Simulation summary

Formula	Symmetry	Method	Remark	Computed band gap [eV]
DyPdAs	Pnma	r²SCAN	4f levels left out	0.0
K2SnAsO	P21/m	HSE	-	0.0
RbTl2CdCl5	Immm	HSE	-	4.0
BaAl2As2	P2_1/c	r2SCAN+rVV10	-	1.3
Cu9O2(PO4)4(OH)2	P-1	HSE	-	3.6
Y5PuS6	C2/m	HSE	-	0.0
C9H5NO3	Pbcn	HSE	-	2.6
KCe(SO4)2·H2O	P21/c	r2SCAN+U	-	2.0
RbPaNpO6	Imma	HSE	-	3.8
Cu3V(PO4)4	Pm	HSE	-	0.6
Ba2CuZrS5	Cmc2_1	HSE	-	0.0
NaCaMgFeSi4O12	C2	r2SCAN+U	-	3.1
C2H7GdO8S	P-1	HSE	-	6.8
orthorhombic Y2TiO5	Pnma	GW (G₀W₀@r2SCAN)	-	5.8
K6OTe2	P-3m1	HSE	-	2.6
V12FeCo3	Pmmm	r²SCAN	-	0.0